Calculated properties

With HSE06+D3, we obtain for I4 Nb1 O2 Ta1 (Cm, #8) (remark: doubtful: the cell and its end members may not have kept one structure) an E_mix (ref. TaOI2 and NbOI2, both C2/m) of -3.507 meV/atom.